First-principles data

ordered Ba0.5Ca0.5S in P63/mmc, Pb_Ca defect, sublattice concentration 1/8
functional: DFT-HSE06
remark: doubtful: it includes the strain energy of another functional's geometry
substitution energy E_sub: 3.5 eV

tin(IV) sulfide in I41/amd, Pd_Sn defect, sublattice concentration 1/8
functional: AM05
remark: doubtful: it includes the strain energy of another functional's geometry
substitution energy E_sub: 0.3 eV

CaZnF5 in C2/c, Hg_Zn defect, sublattice concentration 1/4
functional: MACE-MPA-0 (machine-learned potential)
substitution energy E_sub: 2.3 eV

NaHCN2 in Pbcm, Ga_C defect, sublattice concentration 1/8
functional: DFT-HSE06
substitution energy E_sub: 4.0 eV

HfPt2S3Se3 in P3m1, Bi_Se defect (site 2 of 3), sublattice concentration 1/12
functional: r²SCAN+rVV10
substitution energy E_sub: 2.8 eV

AlB2-type yttrium diboride, W_Y defect, sublattice concentration 1/18
functional: MACE-MPA-0 (machine-learned potential)
substitution energy E_sub: 0.8 eV

BFN in Fm-3m, N_O defect, sublattice concentration 1/24
functional: vdW-DF2
remark: not the ground state; doubtful: it includes the strain energy of another functional's geometry
substitution energy E_sub: 4.3 eV

Mg2La3Au3Sn in Amm2, Ga_Mg defect, sublattice concentration 1/8
functional: BEEF-vdW
remark: doubtful: it includes the strain energy of another functional's geometry
substitution energy E_sub: -0.1 eV

Zr4Co7Ge6 in Im-3m, Ni_Ge defect, sublattice concentration 1/12
functional: DFT-HSE06
substitution energy E_sub: 1.2 eV

hafnium digermanide in C2/c, Ta_Hf defect, sublattice concentration 1/10
functional: optB86b-vdW
remark: doubtful: it includes the strain energy of another functional's geometry
substitution energy E_sub: 1.4 eV

vacancy-ordered double perovskite rubidium hafnium chloride, Sc_Hf defect, sublattice concentration 1/4
functional: MACE-MPA-0 (machine-learned potential)
substitution energy E_sub: 0.4 eV

ordered In0.75Ga0.25As0.75Sb0.25 in Pm, Zn_In defect (next to 2 As and 2 Sb), sublattice concentration 1/12
functional: DFT-HSE06
substitution energy E_sub: 0.3 eV

TaW3S8 in Imm2, P substituting for S (site 4 of 4), 1 in 16
functional: PET-OMat-S (machine-learned potential)
remark: doubtful: it includes the strain energy of another functional's geometry
substitution energy E_sub: 1.8 eV

Zn3In2Ge3N8 in Pm, C_N defect (site 2 of 8), sublattice concentration 1/16
functional: r²SCAN+rVV10
substitution energy E_sub: 2.2 eV

Ba4Mg3Ag in P4/mmm, In_Mg defect (14-fold site), sublattice concentration 1/12
functional: r²SCAN+SOC
remark: doubtful: it includes the strain energy of another functional's geometry
substitution energy E_sub: -1.0 eV

ordered Hf0.2Ti0.8Te2 in P-3m1, Se_Te defect (site 5 of 5), sublattice concentration 1/30
functional: r²SCAN+rVV10
substitution energy E_sub: -0.6 eV

Mg5In in C2/m, Zn_Mg defect (site 3 of 3), sublattice concentration 1/45
functional: optB88-vdW
remark: doubtful: it includes the strain energy of another functional's geometry
substitution energy E_sub: 0.0 eV

zirconium tungstate in Pmn21, La_Zr defect, sublattice concentration 1/4
functional: BLYP
remark: doubtful: it includes the strain energy of another functional's geometry
substitution energy E_sub: 2.5 eV

La2C2N4O in C2/c, Ca_La defect, sublattice concentration 1/8
functional: PET-OMAD-S (machine-learned potential)
substitution energy E_sub: 0.4 eV

CuAlSeTe in Cc, Cl substituting for Te, 1 in 8
functional: PET-MAD-S 1.6 (machine-learned potential)
substitution energy E_sub: -0.1 eV

Nb2Ir2In in P4/mbm, Sn_In defect, sublattice concentration 1/6
functional: DFT-PBEsol
substitution energy E_sub: 0.0 eV

Ti3In in Pm-3m, Ge substituting for In, 1 in 8
functional: TM
substitution energy E_sub: -1.0 eV

Zr3Ir4 in R-3, Pd_Ir defect (14-fold site), sublattice concentration 1/16
functional: DFT-PBEsol
substitution energy E_sub: -0.4 eV

Mg4LaCu in P-62m, Sn_Mg defect (next to 2 Cu, 2 La and 8 Mg), sublattice concentration 1/24
functional: DFT-r2SCAN
remark: doubtful
substitution energy E_sub: -1.2 eV